Simulation summary

formula; case; functional; remark; activation barrier from the adsorbed reactant [eV]
the reaction Ru(CH2CHCHCH)(PhEt)* → Ru(PhEt)* + CH2CHCHCH* on Ru(10-15); PhEt: ethylbenzene; optB88-vdW//rev-vdW-DF2; the same calculation in rev-vdW-DF2 missed its lab check; 0.42